We ran optB88-vdW//rev-vdW-DF2 on the reaction TiBr4* → TiBr3* + Br* on Si-terminated C54-TiSi2(111) precovered with 3.7 N(CH3)2 per nm² (1.36 nm² cell) (remark: the same calculation in rev-vdW-DF2 missed its lab check on clean surfaces' barriers; an adsorbed state may be short-lived; the surface itself rearranges; the layer rearranges into a higher form than its reference, and a lower one may exist; the barrier may be far too high, as the top wasn't joined to the reactant; no saddle, as the path falls straight to the products) and found that its activation energy along the proposed path, from the adsorbed reactant is 1.26 eV. We ran r2SCAN+rVV10//rev-vdW-DF2 on Al(CH3)3(ads) → Al(CH3)2(ads) + CH3(ads) on Al3Ti(110) (Al termination, Ti precoverage 17.9 nm⁻²) (1.4 nm² cell) (remark: the same calculation in rev-vdW-DF2 missed its lab check on clean surfaces' barriers; the surface itself rearranges; the program warned about an electronic state; an adsorbed state may be short-lived; it may split as it lands; no saddle was found on the path) and found that its activation energy along the proposed path, from the adsorbed reactant is 0.07 eV. When the reaction Co(tmeda)Cl2* → CoCl2* + tmeda* on Co/Si-terminated CoSi(100) precovered with 5.1 CH3 per nm² (1.56 nm² cell, tmeda: tetramethylethylenediamine) is calculated with rev-vdW-DF2 (remark: this method missed its lab check on clean surfaces' barriers; no saddle was found on the path), the activation energy along the proposed path, from the adsorbed reactant is 0.34 eV and the apparent activation energy along the proposed path, relative to the reactant in the gas phase is -1.60 eV. We ran optB88-vdW//rev-vdW-DF2 on SiH2I2* → SiHI2* + H* on TaSi2(10-12), Si-terminated, 3.9 N(CH3)2 nm⁻² precoverage (1.53 nm² cell) (remark: the same calculation in rev-vdW-DF2 missed its lab check on clean surfaces' barriers; an adsorbed state may be short-lived; it may split as it lands; the layer rearranges into a higher form than its reference, and a lower one may exist; the barrier may be far too high, as the top wasn't joined to the reactant; no saddle, as the path falls straight to the products) and found that its activation energy along the proposed path, from the adsorbed reactant is 0.79 eV. When the reaction CuI* → Cu* + I* on Al-terminated θ-CuAl2(001) precovered with 19.2 H per nm² (1.46 nm² cell) is calculated with rev-vdW-DF2 (remark: this method missed its lab check on clean surfaces' barriers; the layer rearranges into a higher form than its reference, and a lower one may exist; no saddle was found on the path), the activation energy along the proposed path, from the adsorbed reactant is 0.65 eV, the maximum energy along the proposed path relative to the separately adsorbed products is 0.63 eV, the apparent activation energy along the proposed path, relative to the reactant in the gas phase is -2.70 eV and the E_max(covered) − E_max(clean) along the proposed path, each referenced to the gas is 0.17 eV. When the reaction RuOF4* → RuF4* + O* on Ru(0001) precovered with 13.8 Al per nm² (1.02 nm² cell) is calculated with optB88-vdW//rev-vdW-DF2 (remark: the same calculation in rev-vdW-DF2 missed its lab check on clean surfaces' barriers; an adsorbed state may be short-lived; it may split as it lands; no saddle, as the path falls straight to the products; further bonds break past the saddle; the top lies below the separated reactants or products), the activation energy along the proposed path, from the adsorbed reactant is -0.08 eV. We ran RPBE//rev-vdW-DF2 on the surface reaction Ir(CH2CHCH2)3(ads) → Ir(CH2CHCH2)2(ads) + CH2CHCH2(ads) on CO-covered Ir(111) (5.6 CO per nm²) (1.61 nm² cell) (remark: the barrier may be too high, as the path starts above the reactants' lowest state; no saddle was found on the path; the reactant is unbound in this method, so this means little) and found that its activation energy along the proposed path, from the adsorbed reactant is 0.97 eV.